Computed values

## CaMg4Au2 (P4_2/mnm, #136)
MS1 results
D(E) averaged from about 0.4 eV below to about 0.4 eV above E_F: 0.393 states/eV per atom

## Ba2SnBiO6 (Fm-3m, #225), neutral Sn-on-Bi antisite, 40-atom cell
LAK results
D(E) averaged from about 0.4 eV below to about 0.4 eV above E_F: 0.090 states/eV per atom

## Ti3Sn (Pm-3m, #221), substitutional Hf impurity at the Sn site, 1 in 8
vdW-DF-C09 results
D(E) averaged from about 0.4 eV below to about 0.4 eV above E_F: 1.420 states/eV per atom

## ZrNbSn2Te2Se6 (Pm)
BEEF-vdW results
D(E) averaged from about 0.4 eV below to about 0.4 eV above E_F: 0.305 states/eV per atom